Simulation summary

## GaClF<sub>2</sub> (No. 130)
r²SCAN results
CB to CB+1 separation ΔE at the CBM k-point: 1.41 eV
smallest energy separation to the next band among states near the valence band maximum: 0.00 eV
m<sub>h</sub>* along the lightest direction: 1.33 mₑ
highest hole effective mass in any crystal direction: 15.39 mₑ
abs(E<sub>v</sub>↑ − E<sub>v</sub>↓): 0.00 eV
splitting between the top two valence bands at the VBM: 0.00 eV

## zinc-blende MgS
r²SCAN results
CB to CB+1 separation ΔE at the CBM k-point: 4.44 eV
smallest energy separation to the next band among states near the valence band maximum: 0.00 eV
m<sub>h</sub>* along the lightest direction: 1.58 mₑ
highest hole effective mass in any crystal direction: 1.58 mₑ
abs(E<sub>v</sub>↑ − E<sub>v</sub>↓): 0.00 eV
splitting between the top two valence bands at the VBM: 0.00 eV

## SrCa<sub>4</sub>O<sub>5</sub> (strontium calcium oxide) (No. 87)
r²SCAN results
CB to CB+1 separation ΔE at the CBM k-point: 1.85 eV
smallest energy separation to the next band among states near the valence band maximum: 0.00 eV
m<sub>h</sub>* along the lightest direction: 0.50 mₑ
highest hole effective mass in any crystal direction: 8.33 mₑ
abs(E<sub>v</sub>↑ − E<sub>v</sub>↓): 0.00 eV
splitting between the top two valence bands at the VBM: 0.04 eV

## Cd(OH)Cl (No. 186)
r2SCAN+rVV10 results
CB to CB+1 separation ΔE at the CBM k-point: 2.24 eV
smallest energy separation to the next band among states near the valence band maximum: 0.00 eV
m<sub>h</sub>* along the lightest direction: 1.84 mₑ
highest hole effective mass in any crystal direction: 3.30 mₑ
abs(E<sub>v</sub>↑ − E<sub>v</sub>↓): 0.00 eV
splitting between the top two valence bands at the VBM: 0.00 eV

## Dy<sub>3</sub>CdO<sub>2</sub>(BH<sub>4</sub>)<sub>2</sub>Br<sub>4</sub>F (No. 6)
r2SCAN+rVV10 results
CB to CB+1 separation ΔE at the CBM k-point: 0.31 eV
smallest energy separation to the next band among states near the valence band maximum: 0.00 eV
m<sub>h</sub>* along the lightest direction: 1.73 mₑ
abs(E<sub>v</sub>↑ − E<sub>v</sub>↓): 0.00 eV
splitting between the top two valence bands at the VBM: 0.02 eV

## tetragonal SrC<sub>2</sub>
r²SCAN results
CB to CB+1 separation ΔE at the CBM k-point: 4.57 eV
smallest energy separation to the next band among states near the valence band maximum: 1.01 eV
m<sub>h</sub>* along the lightest direction: 2.23 mₑ
highest hole effective mass in any crystal direction: 3.82 mₑ
abs(E<sub>v</sub>↑ − E<sub>v</sub>↓): 0.00 eV
splitting between the top two valence bands at the VBM: 1.16 eV

## CsAg<sub>2</sub>VO<sub>4</sub> (cesium silver vanadium oxide) (No. 121)
r2SCAN+rVV10 results
CB to CB+1 separation ΔE at the CBM k-point: 1.16 eV
smallest energy separation to the next band among states near the valence band maximum: 0.45 eV
m<sub>h</sub>* along the lightest direction: 0.87 mₑ
highest hole effective mass in any crystal direction: 2.29 mₑ
abs(E<sub>v</sub>↑ − E<sub>v</sub>↓): 0.00 eV
splitting between the top two valence bands at the VBM: 0.76 eV

## LiGaS2 (I-42d)
r²SCAN results
CB to CB+1 separation ΔE at the CBM k-point: 0.29 eV
smallest energy separation to the next band among states near the valence band maximum: 0.10 eV
m<sub>h</sub>* along the lightest direction: 0.79 mₑ
highest hole effective mass in any crystal direction: 1.10 mₑ
abs(E<sub>v</sub>↑ − E<sub>v</sub>↓): 0.00 eV
splitting between the top two valence bands at the VBM: 0.18 eV

## MgZnO<sub>2</sub> (magnesium zinc oxide) (No. 26)
r2SCAN+rVV10 results
CB to CB+1 separation ΔE at the CBM k-point: 4.15 eV
smallest energy separation to the next band among states near the valence band maximum: 0.01 eV
m<sub>h</sub>* along the lightest direction: 1.22 mₑ
highest hole effective mass in any crystal direction: 21.06 mₑ
abs(E<sub>v</sub>↑ − E<sub>v</sub>↓): 0.00 eV
splitting between the top two valence bands at the VBM: 0.04 eV

## ScGaTeO6 (P42nm)
r2SCAN+rVV10 results
CB to CB+1 separation ΔE at the CBM k-point: 0.81 eV
smallest energy separation to the next band among states near the valence band maximum: 0.31 eV
m<sub>h</sub>* along the lightest direction: 1.73 mₑ
highest hole effective mass in any crystal direction: 2.01 mₑ
abs(E<sub>v</sub>↑ − E<sub>v</sub>↓): 0.00 eV
splitting between the top two valence bands at the VBM: 0.70 eV

## InNb<sub>4</sub>Te<sub>4</sub>Se<sub>4</sub> (No. 160)
r2SCAN+rVV10 results
CB to CB+1 separation ΔE at the CBM k-point: 0.28 eV
smallest energy separation to the next band among states near the valence band maximum: 0.25 eV
m<sub>h</sub>* along the lightest direction: 4.45 mₑ
highest hole effective mass in any crystal direction: 8.09 mₑ
abs(E<sub>v</sub>↑ − E<sub>v</sub>↓): 0.18 eV
splitting between the top two valence bands at the VBM: 0.40 eV

## ZnCl<sub>2</sub> (zinc chloride) (No. 136)
r2SCAN+rVV10 results
CB to CB+1 separation ΔE at the CBM k-point: 2.74 eV
smallest energy separation to the next band among states near the valence band maximum: 0.21 eV
m<sub>h</sub>* along the lightest direction: 1.49 mₑ
highest hole effective mass in any crystal direction: 2.46 mₑ
abs(E<sub>v</sub>↑ − E<sub>v</sub>↓): 0.00 eV
splitting between the top two valence bands at the VBM: 0.34 eV